Calculated properties

With DFT (PBEsol), we obtain for Al₅As₄Sb [I4̄m2, tetragonal] (-1% equibiaxial strain in (001)) an average volume per atom of 23.9 A^3/atom.
With DFT (PBEsol), we obtain for a sheet of YSbTe₂Se (remark: doubtful) an electron affinity χ of 4.80 eV.
With DFT (r2SCAN), we obtain for Sn₅ZnO₆ [Cm, monoclinic] (remark: doubtful: it includes the strain energy of another functional's geometry) a formation enthalpy of -1.31 eV/atom.
Calculations on MgZn₃O₄ [P3m1, trigonal] (-1.2% equibiaxial strain in (0001)) with DFT (PBEsol) yield a cell length a of 3.212 angstrom, a cell length c of 20.99 angstrom, a calculated density of 5.037 g/cm^3, a mean nearest-neighbour distance of 1.965 angstrom, a min. O–1NN distance of 1.952 angstrom and a longest center-to-vertex distance in the O coordination polyhedron of 1.977 angstrom.
Calculations on CsLiTaNbO6 [R3m] with DFT (PBEsol) (remark: doubtful) yield a CBM effective mass of 1.18 m_e.
With PBE+D3(BJ), we obtain for ScNbSb₂Cl₂ [P6̄m2, hexagonal] a mean density of states in a window of roughly ±0.2 eV centred on E_F of 0.760 states/eV per atom.
Calculations on TaW₃Ge₂Si₆ [Cm, monoclinic] with PET-MAD-S 1.6 (machine-learned potential) yield a minimum optical phonon frequency ω_min at the Γ point (imaginary modes negative) of 108.8 cm⁻¹.
Calculations on VTaSe₄ [P6̄m2, hexagonal] ((101̄0)-layered antiferromagnetic order) with vdW-DF-cx yield a largest local magnetic moment (spin contribution) of 0.000 Bohr magnetons.
With DFT (PBEsol), we obtain for MgGeSb₂ [R3m, rhombohedral] a formation enthalpy of 0.06 eV/atom.
Calculations on GeZnO₂ [Pmn2₁, orthorhombic] with DFT (PBE) yield a calculated density of 5.149 g/cm^3, a mean nearest-neighbour distance of 1.922 angstrom, a cell length a of 3.236 angstrom, a lattice parameter b of 7.586 angstrom, a cell length c of 4.467 angstrom and an avg. NN distance at the Ge site (4 neighbors) of 2.167 angstrom.
Calculations on GeSi₁₁ [Cm, monoclinic] (-1.6% equibiaxial strain in (001)) with MACE-MPA-0 (machine-learned potential) yield a strain energy of 5.373 meV/atom and a mean biaxial stress (tension positive) of -2.598 GPa.
Calculations on Rb₂GeS₃ [C2/m, monoclinic] (-1% equibiaxial strain in (100)) with DFT (PBE) yield a strain energy of 1.065 meV/atom and a mean biaxial stress (tension positive) of -0.327 GPa.
Calculations on Cu₃PSb [Pmm2, orthorhombic] with DFT (PBE) yield an incompressibility of 78 GPa.
With DFT (PBE), we obtain for Si₃CGe₂ [P3m1, trigonal] (pressurized to 2 GPa) a mean density of states in a window of roughly ±0.2 eV centred on E_F of 0.141 states/eV per atom.
With r2SCANh, we obtain for Ga3Al2InN6 [P31m] a computed electronic band gap of 3.30 eV.
With DFT (r2SCAN), we obtain for CaCr₄S₈ [R3̄m, rhombohedral] (NSP calculation) (remark: doubtful) a mean density of states in a window of roughly ±0.4 eV centred on E_F of 0.907 states/eV per atom.